{"compound": "cubic Si", "space_group": "Fd3̄m, cubic", "system": "Cu_Si at the 90° Shockley partial, Burgers vector 1/6⟨112⟩, line along ⟨110⟩, glide plane (111), core structure: glide set, with the double-period reconstruction, one defect per 15.4 Å of line", "method": "DFT (r2SCAN)", "remark": "this method missed its lab check", "Eb to the dislocation (q = -1, Eb > 0 attractive) [eV]": 1.37, "Eb to the dislocation (q = +1, Eb > 0 attractive) [eV]": 1.07, "Eb to the dislocation (q = 0, Eb > 0 attractive) [eV]": 1.09}
{"compound": "cubic C1 Si1", "space_group": "F4̄3m, cubic", "system": "hydrogen interstitial at the Si-core 30-degree Shockley partial, Burgers vector 1/6⟨112⟩, line along ⟨110⟩, glide plane (111), core structure: glide set, with its core atoms paired along the line, one defect per 12.3 Å of line", "method": "DFT (r2SCAN)", "remark": "this method missed its lab check in Si", "defect–dislocation interaction energy, attraction counted as positive, Fermi energy 0.49 eV above the valence band edge [eV]": 1.55, "defect–dislocation interaction energy, attraction counted as positive, Fermi energy 1.72 eV above the valence band edge [eV]": 0.72}
{"compound": "hexagonal Al1 N1", "space_group": "P6₃mc, hexagonal", "system": "Al-site V at an a+c mixed threading dislocation (TMD), Burgers vector 1/3⟨11-23⟩, line along [0001], glide plane (1-100), lowest core structure found, one defect per 10.0 Å of line", "method": "HSE06 on r2SCAN geometries", "remark": "the same calculation in r2SCAN missed its lab check in Si; may not be converged with the cell's size", "defect–dislocation interaction energy, attraction counted as positive, Fermi energy 1.35 eV above the valence band edge [eV]": 1.95, "defect–dislocation interaction energy, attraction counted as positive, Fermi energy 4.15 eV above the valence band edge [eV]": 1.67}
{"compound": "cubic Ga1 P1", "space_group": "F4̄3m, cubic", "system": "Ni interstitial at the perfect screw dislocation, Burgers vector 1/2⟨110⟩, line along ⟨110⟩, core structure: glide set, reconstructed with a double period, one defect per 15.4 Å of line", "method": "HSE06 on r2SCAN geometries", "remark": "the same calculation in r2SCAN missed its lab check in Si", "defect–dislocation interaction energy, attraction counted as positive, Fermi energy 0.4 eV above the valence band edge [eV]": 0.92, "defect–dislocation interaction energy, attraction counted as positive, Fermi energy 1.74 eV above the valence band edge [eV]": 1.49}
{"compound": "cubic In1 P1", "space_group": "F4̄3m, cubic", "system": "Si on In's site at the P core of the perfect 60° dislocation, Burgers vector 1/2⟨110⟩, line along ⟨110⟩, glide plane (111), core structure: glide set, with a 5/7 ring and a single period, one defect per 16.7 Å of line", "method": "DFT (r2SCAN)", "remark": "this method missed its lab check in Si; includes the potential of a charged line, which depends on the cell", "Eb to the dislocation (q = +1, Eb > 0 attractive) [eV]": 0.80}
{"compound": "GaAs", "space_group": "F-43m", "system": "C on As's site at the Ga core of the Frank partial of vacancy type, Burgers vector 1/3⟨111⟩, line along ⟨110⟩, fault plane (111), lowest core structure found, one defect per 16.0 Å of line", "method": "HSE06 on r2SCAN geometries", "remark": "the same calculation in r2SCAN missed its lab check in Si; includes the potential of a charged line, which depends on the cell", "defect–dislocation interaction energy, attraction counted as positive, Fermi energy 0.1 eV above the valence band edge [eV]": 1.12, "defect–dislocation interaction energy, attraction counted as positive, Fermi energy 1.22 eV above the valence band edge [eV]": 0.39}
{"compound": "hexagonal Ga1 N1", "space_group": "P6₃mc, hexagonal", "system": "Mn substituting for Ga at an a-type threading edge dislocation (TED), Burgers vector 1/3⟨11-20⟩, line along [0001], glide plane (1-100), core structure: 8 ring, one defect per 10.4 Å of line", "method": "dielectric-dependent r2SCAN hybrid on r2SCAN geometries", "remark": "the same calculation in r2SCAN missed its lab check in Si; the clean core has a lower form, which was corrected for", "dislocation binding energy with the Fermi level at the middle of the band gap, positive if attractive, defect charge 0 in the bulk and -1 at the dislocation core [eV]": 1.53}